DFT results

BiNa₃O₄ [I4/mmm] by PBEsol (remark: doubtful: it relaxed to a cell whose proportions differ from the given one's by over 8%) → median energy of the optical transitions 4.592 eV
Ni₂CoFe₂ (101̄1) surface [R3̄m], 8.5 Å film by LDA (VWN) → net magnetic moment 1.63 μB/atom
RhBr₃, S incorporated on the Br sublattice in a sheet, 1 in 24 by r²SCAN (remark: doubtful) → ionization energy 6.42 eV
Mg5HgO6 [C2/m] by r2SCAN+D3(BJ) → mean electron effective mass 0.37 m_e
Cu₅Pd₂Rh [I4/mmm], neutral Rh antisite on the Pd site, 32-atom cell, from the pure elements by r²SCAN → formation energy 0.59 eV
Cs2MgFeC6N6 [Fm-3m], Al substituting for C, 1 in 12 by HSE06 → mean distance from the doped site to its nearest neighbour 1.726 Å, change in volume per atom 2.273 %
CuYBaS₃ [Cmcm] by HSE12s → calculated widest gap near the Fermi level 2.241 eV, calculated gap between filled and empty levels 2.241 eV
AuNb₂C [R3m] by PBEsol → lowest optical phonon at the zone centre (negative if imaginary) 93.33 cm⁻¹